DFT results

r2SCAN+rVV10 run on NaZr6Al6C9Sb2 [#164] finished: formation energy = -0.65 eV/atom
r2SCAN+U run on zinc-blende CoO finished: density = 5.25 g/cm³, formation energy with respect to competing phases = -69 meV atom⁻¹; vs measured: CoO (Fm-3m): density = 6.438 g/cm³ (298 K)
r2SCAN run on CsTiTa2S6 [P-62m] finished: calculated energy band gap = 0.00 eV
r2SCAN+U run on SrCu7W8O32 [#5] finished: density = 7.71 g/cm³, formation energy with respect to competing phases = 45 meV atom⁻¹
r2SCAN run on CsZn4(BO3)3 [P2/c] finished: density = 4.26 g/cm³, formation energy with respect to competing phases = 2 meV atom⁻¹, atomization energy per atom = 5.12 eV/atom
HSEsol run on Cs7LiPt4Br8Cl16 [Cmm2] finished: calculated energy band gap = 2.82 eV
PBEsol run on Hf2TaNbC4 [#166] finished: bulk modulus K = 291 GPa
PET-MAD, on structures that it relaxed and DFT didn't run on Sr3LaAs2Te (100) [#5] (remark: on (100), with the saddle 0.27 eV below the gas) finished: E_a(NH3(g) dissociative adsorption, MLIP//MLIP) = 0.00 eV
r2SCAN run on Ce3Pd2O8 [#139] finished: density = 7.37 g/cm³, formation energy with respect to competing phases = 71 meV atom⁻¹, atomization energy per atom = 5.98 eV/atom
r2SCAN+rVV10 run on NaTi5O4 [#166] finished: formation energy = -2.26 eV/atom
r2SCAN run on MnCo4Ge6 (310) [#121] finished: surface formation energy = 1.36 J/m²
r2SCAN+rVV10 run on VTc2Sb [#225] finished: average volume per atom = 15.0 Å^3/atom
r2SCAN run on TaW4GeB2 [#140] finished: average volume per atom = 13.1 Å^3/atom
r2SCAN+rVV10 run on InTa3Si6N12 [#189] (remark: the magnetic order is undecided) finished: largest atom-resolved magnetic moment = 0.06 μB, spontaneous magnetization = 0.02 T, spin polarization ratio at the Fermi energy (absolute value) = 19 %, energy gain of the FM state over the most stable alternative spin configuration = 1 meV per magnetic atom
r2SCAN run on Ba7Ge2S6 [#44], neutral Va(S) finished: vacancy-induced change in total magnetic moment = 0.00 μB
HSE06 run on HgMo3Te6 [#160] finished: calculated energy band gap = 1.21 eV
r2SCAN run on CsZn2AlTe4 [C2221] finished: electronic contribution to the dielectric constant from r2SCAN = 6.50
r2SCANh run on La8AuGaAl6O24 [#2] finished: average volume per atom = 11.4 Å^3/atom
r2SCAN+U+rVV10 run on Li3Ni3TaO7 [#146] finished: formation energy = -2.08 eV/atom
r2SCAN+rVV10 run on In4SnBi2Te [#99] finished: E_exf = 34.3 meV/Å^2, exfoliation energy without dispersion correction = 18.6 meV/Å^2
DD-r2SCANH run on Li2CaMgAl2N4 [#4] finished: calculated energy band gap = 5.22 eV
r2SCAN run on Rb3Bi2(PO4)3 [#15] finished: self-trapped electron level depth = 3.14 eV, E_ST (electron) = 1.36 eV, electron self-trapping energy at a metal or metalloid site = 1.36 eV
HSE06 run on Sr4W3O13 [#2] finished: calculated minimum direct band gap = 4.19 eV, calculated band gap including spin-orbit coupling = 4.15 eV, density = 5.86 g/cm³, formation energy with respect to competing phases = 40 meV atom⁻¹
r2SCAN run on CdI2-type ZrTe2 (0001), slab: large finished: adsorption energy E_ads of F at the r2SCAN level = 0.62 eV